a-SiO2 (4.1 OH/nm²), reaction WF6 → WF5* + F* at a full inhibitor layer of bis(dimethylamino)dimethylsilane (bound by SiMe2(NMe2)2 + H* → SiC4H12N* + C2H7N; 2.1 per nm²), less one molecule per cell,, 1.45 nm² cell, gas at 10 Pa | transition-state theory on HSE06-D3(BJ)//r2SCAN+rVV10 (remark: not checked against measurements; one patch of a glass that a learned potential made; the reference layer relaxed to a lower form; the slab has a lower form; with estimated vibrations) | log10 of the rate constant from the adsorbed state in s⁻¹ at 400 °C -3.1